4H-SiC(0001) surface with each outermost Si atom capped by a single H, (dimethylamino)trimethylsilane adsorbed, 0.98 nm² cell by r²SCAN+rVV10 (remark: on the hexagonally stacked one of this polytype's two terraces) => d_min(N_molecule–H_surface) 2.72 Å, Bader charge of the adsorbate -0.01 e
OH/NH-covered β-Si3N4(0001), with 6.0 OH nm⁻² and 6.0 NH nm⁻², tetrakis(dimethylamido)hafnium adsorbed on a full inhibitor layer of bis(dimethylamino)dimethylsilane (bound by SiMe2(NMe2)2 + H* → SiC4H12N* + C2H7N; 2.0 per nm²), less one molecule per cell,, 1.50 nm² cell by r²SCAN+rVV10 (remark: the slab has a lower form) => d_min(N_molecule–H_surface) 1.62 Å, elevation of the precursor's Hf above the highest non-hydrogen atom of the undisturbed layer 1.1 Å, Bader charge of the adsorbate 0.10 e
Si0.5Ge0.5(100), with OH on each dimer's Si and H on its Ge, on alternate sides of the row, aniline adsorbed, 1.22 nm² cell by r²SCAN+rVV10 (remark: one random arrangement of the alloy) => d_min(N_molecule–H_surface) 1.92 Å
amorphous SiO2 with 4.1×10¹⁴ OH/cm², tetrakis(dimethylamido)hafnium adsorbed on a full inhibitor layer of 1,3-diisopropylimidazol-2-ylidene (bound by IiPr + H* → C9H17N2*; 0.7 per nm²), 1.45 nm² cell by r²SCAN+rVV10 (remark: one patch of a glass that a learned potential made; the slab has a lower form) => d_min(N_molecule–H_surface) 1.53 Å, d_min(Hf_molecule–O_surface) 2.27 Å, elevation of the precursor's Hf above the highest non-hydrogen atom of the undisturbed layer -0.1 Å, Bader charge of the adsorbate 0.08 e
H-terminated Si(100)-(2×1), one H per surface dimer atom, tetrakis(ethylmethylamido)hafnium adsorbed, 1.18 nm² cell by r²SCAN+rVV10 => d_min(N_molecule–H_surface) 2.64 Å